Calculations on hydrogen transfer from CH2NH* to the Sc/Si-terminated ScSi(010) surface (c < a < b axis convention) to give CH2N* and H* with r2SCAN+rVV10//rev-vdW-DF2 (remark: not checked against measurements) yield an energy of reaction with all species adsorbed separately of -0.15 eV. Calculations on an ordered monolayer of the phosphonic acid C11H26NO3P (R-PO(OH)2 → RPO3H* + ½ H2, R = 11-aminoundecyl) on clean tungsten (110) surface (packing density 4.04 molecules/nm², 2 per supercell) with rev-vdW-DF2 (remark: this kind of calculation missed its lab check) yield a film thickness from the topmost atom of the uncoated substrate to the topmost atom of the monolayer, ignoring hydrogen of 14.4 angstrom. Calculations on an O atom (bonded to 4 In and 1 Zn; 3.05 Å from the defect) at an O vacancy holding one H (charge -1; as H on metal; the missing O was bonded to 2 In, 1 Ga and 1 Zn; nearest metals Zn at 1.8 Å, Ga at 2.0 Å, In at 2.2 Å, In at 2.6 Å and In at 3.3 Å) in amorphous In-Ga-Zn oxide (In:Ga:Zn = 3:2:1) with LAK on r2SCAN geometries (remark: such values missed their lab check; a learned potential made the glass; it may ionize in a larger cell; metals trap two of the electrons, and in HSE06 such forms are almost never as stable as charge +1; includes a lasting rearrangement of the glass) yield a C_Q (e²qQ/h) of ¹⁷O of -2.07 MHz. With a mean-field microkinetic model on rev-vdW-DF2 (worse than guessing on published processes), we obtain for thermal ALD of TiSi2 on the Si-terminated (021) surface of C49-phase TiSi2 (axes a < c < b), TiI4 then SiCl4 then H2 (doses: 10 Pa for 2 s then 100 Pa for 10 s then 100 Pa for 10 s, with 5 s purges) (remark: this model missed its lab check; no growth of TiSi2; that may be false, as this functional puts deposition too far uphill) a net growth per cycle of silicon at a deposition temperature of 400 °C of 0.012 atoms/nm² and a net growth per cycle of titanium at a deposition temperature of 400 °C of 0.012 atoms/nm². With transition-state theory on r2SCAN+rVV10, we obtain for the reaction Al-O + CH3OH → Al-OCH3 + H-O of one molecule with one Al-O bond in amorphous phase of LaAlO3 (local environment of one typical 1.81 Å bond: 4 O around the attacked Al, 2 Al and 2 La around the departing O, with angles of 94°, 97° and 158° to the bond at the latter) (remark: not checked against measurements; a learned potential made the glass; other bonds change too; may be several orders of magnitude too high; the search is unsure in glasses with a metal; rough, as the saddle's unstable mode wasn't resolved; the attacked bond doesn't fully break; no tunnelling or back reaction) a log₁₀ k_eff (effective rate per bond in s⁻¹, equilibrium with 1 bar gas, 25 °C) of -48.0. Calculations on S diffusion along the Σ19 (331)[1-10] symmetric tilt grain boundary in fcc Cu with r2SCAN (remark: this method missed its lab check) yield an activation energy for diffusion along [1-10] (including any defect formation energy) of 0.47 eV, an activation energy for diffusion along [11-6] (including any defect formation energy) of 0.99 eV, a minimum activation energy over directions, referenced to bulk diffusion of -1.00 eV and a difference between grain-boundary and bulk activation energies plus segregation energy (lowest-barrier direction) of -1.66 eV. With r2SCAN+rVV10//rev-vdW-DF2, we obtain for N2O adsorbed on Ru(0001) precovered with 9.8 O per nm² (1.02 nm² cell) (remark: the same calculation in rev-vdW-DF2 missed its lab check on clean surfaces) an E_ads (negative if bound) of -0.89 eV. With ωB97M-V/SMD//B3LYP-D4, we obtain for the aqueous-phase oxidation of the germanium–silicon bond in Ge(OH)3-SiH3 (a model cluster for SiGe) using H2O2 as the oxidant along with NH3 (stepwise oxidation by 1 molar preassociated etchant with 3 added explicit waters) (remark: this method missed its lab check) a reactant complex (RC) electronic energy relative to infinitely separated reactants of -51.0 kJ mol⁻¹, an electronic energy of TS1 (Si–O bond formation) relative to the isolated reactants of -35.6 kJ mol⁻¹, an electronic energy of the first intermediate relative to the separated reactants (with the bond whole) of -43.3 kJ/mol, an electronic energy of the second intermediate relative to the separated reactants (with the bond broken and nothing in its place) of -102.9 kJ/mol, an electronic energy of the third transition state relative to the separated reactants (Ge-O forms, O-O breaks and 2 H transfers) of -30.3 kJ/mol and an electronic energy of the post-reaction complex with respect to the separated reactants of -515.6 kJ mol⁻¹. Calculations on the gas-phase protolysis Co(EtCp)2 + HI → Co(EtCp)I + EtCpH (EtCpH: 1-ethylcyclopentadiene) with PBE0-D3(BJ)//ωB97X-D3(BJ) (remark: the same calculation in ωB97M-V missed its lab check on activation energies) yield a transition-state enthalpy at 298 K relative to the separated reactants, doublet path, step 1 of 2 of 22.7 kJ mol⁻¹. Calculations on Mo(CH2CHCH2)Cp(CO)2 adsorbed on Mo(321) precovered with 1.8 (Cp) per nm² (1.67 nm² surface supercell) with r2SCAN+rVV10//rev-vdW-DF2 (remark: the same calculation in rev-vdW-DF2 missed its lab check on clean surfaces; an adsorbate's ring lies on the surface, and has nearly left its metal; it may split as it lands; an adsorbed state may be short-lived) yield an adsorption energy relative to that on the clean surface (positive = destabilized) of 0.49 eV. Calculations on the Si_Al–Vac_N pair in AlN (overall spin moment 1 μB when the defect charge is +1, 0 μB when it is 0) with DD-r2SCAN (remark: such values missed their lab check) yield a classical (Franck-Condon) emission energy for radiative electron capture at charge +1 of 1.48 eV, a vertical electron photoionization energy of the defect in charge state 0 of 3.11 eV, a photon energy of vertical emission on hole capture at charge 0, if radiative of 3.53 eV and a vertical excitation energy from the VBM to the defect level, initial charge state +1 of 5.17 eV. Calculations on the CCHCHCHCO* fragmentation step giving CHCHCHC* + CO* on an Pt(111) slab with r2SCAN+rVV10//rev-vdW-DF2 (remark: the same calculation in rev-vdW-DF2 missed its lab check) yield an activation energy from the adsorbed reactant of 0.68 eV. Calculations on the point defect Nb_As in As2Se3 (C2/m) (Wyckoff position 4i, 6-fold coordinated by Se, average bond length 2.68 Å) with DD-RSH-CAM yield a shortest Nb–Se separation, defect charge +2 of 2.42 angstrom, an off-center displacement of Nb (charge state +2) of 0.01 angstrom, a shortest Nb–Se separation, defect charge +1 of 2.53 angstrom, an off-center displacement of Nb (charge state +1) of 0.10 angstrom, a shortest Nb–Se separation, defect charge 0 of 2.62 angstrom and an off-center displacement of Nb (charge state 0) of 0.15 angstrom. With DD-PBE0 on r2SCAN geometries, we obtain for an extra Rh atom in phosphosilicate glass with one P to eight Si (charge +1, mean over cells) (remark: not checked against measurements; the glass is a bond-switching model) a barrier to diffuse 10 Å from its lowest-energy site of 1.32 eV. Calculations on a surface Ta atom (bonded to H and 10 Ta; level with the adsorbate-free surface's top heavy atom; one of 3 alike) beside reacted SiH3(NiPr2) (split into C6H14NSi (on Ta) and 3 × H (on Ta)) on bare Ta(110) surface (coverage 0.81 × 10¹⁴ cm⁻²) with RPBE ΔSCF on r2SCAN+rVV10 geometries (remark: its lab check passed, but had no case like this; other products may be lower) yield a Ta 4f7/2 binding energy (referenced to the Fermi level, calibrated to one measured line) of 21.85 eV and a Ta 4f7/2 binding energy shift relative to the substrate peak of 0.28 eV. Calculations on the recoil ejection of O from the surface of initially bare Al(111), then modified (added O: 14.5 per nm²) (kick along the outward normal to the O atom, which has 3 O-Al bonds to the surface and is outermost, 0.83 nm² cell at 0 K, one trajectory after a recoil of 11.43 eV) with r2SCAN molecular dynamics yield a vertical rise Δz of O at 56.41 fs of 3.55 angstrom.